DFT results

Q: What does r2SCAN give for Ta3Ni4 (I4/mmm, tetragonal) (+1.6% biaxial strain parallel to (110), zero out-of-plane strain)?
A: The average distance from each atom to its closest neighbor is 2.582 Å, the shortest Ta nearest-neighbour distance is 2.581 Å and the d_max from Ta to its first coordination shell is 3.192 Å.

Task: estimate the PBEsol result for Ca4V3O10 (I4/mmm) (remark: doubtful).
Answer: volume 11.1 Å3/atom

Task: estimate the r2SCAN result for HfTi3C2N2 (Pmmm) (-0.5% biaxial strain in the (001) plane).
Answer: lattice constant a 3.084 Å, length of lattice vector b 4.320 Å, unit-cell parameter c 6.230 Å, density 7.485 g cm⁻³, average distance from each atom to its closest neighbor 2.149 Å and shortest C nearest-neighbour distance 2.152 Å

Q: What does r2SCAN0 give for Cu2InBSe4 (Fmm2)?
A: The strong optical absorption onset E_onset at 10 μm⁻¹ is 2.077 eV, the reflectivity R(λ = 589 nm) is 27.15 %, the index of refraction at 589 nm is 3.086, the extinction coefficient k at 589 nm is 0.500, the index of refraction at 193 nm is 2.570 and the extinction coefficient k at 193 nm is 2.078.

Q: What does PBEsol give for RuIr3O8 (Immm) (-1% biaxial strain in the (100) plane)?
A: The density of states N(E) averaged over approximately EF ± 0.4 eV is 0.460 states/eV per atom, the strain energy is 3.286 meV per atom and the average in-plane stress (σxx + σyy)/2 (tensile > 0) is -4.833 GPa.

Task: estimate the r2SCAN result for Zn2CdPb4STe6 (Cm, monoclinic).
Answer: hole eff. mass (directional harmonic avg.) 0.475 mₑ

Task: estimate the PET-OMat-S (machine-learned potential) result for Pd8Sn3Pb (Pm, monoclinic) (-3% strain along the [100] axis, no transverse cell relaxation).
Answer: strain energy 7.560 meV per atom and applied uniaxial stress (σ > 0 for tension) -4.884 GPa

Q: What does HSE12s give for B2 CoFe (Pm-3m) (+1.6% uniaxial strain along [001])?
A: The magnetization M is 2.50 μB/atom.
In experiments on unstrained CoFe (Pm-3m), the saturation moment per atom is 2.4 μB (nearly complete atomic order).

Q: What does RS-DDH give for RbBaRhF6 (F-43m, cubic)?
A: The calculated electronic band gap is 6.93 eV.

Task: estimate the r2SCAN result for MnFe5CoGe (P2/m, monoclinic).
Answer: lattice constant a 7.044 Å, length of lattice vector b 4.047 Å, unit-cell parameter c 7.089 Å, density 8.127 g cm⁻³, average distance from each atom to its closest neighbor 2.451 Å and lattice angle β of the conventional cell 109.7 deg

Q: What does BEEF-vdW give for Nb5Ru (P4/mmm, tetragonal) (remark: doubtful: it includes the strain energy of another functional's geometry)?
A: The E_f is -0.14 eV per atom.

Q: What does r2SCAN give for Ni2SnSb (P-6m2, hexagonal)?
A: The lattice constant a is 3.938 Å, the unit-cell parameter c is 5.067 Å, the density is 8.734 g cm⁻³ and the average distance from each atom to its closest neighbor is 2.553 Å.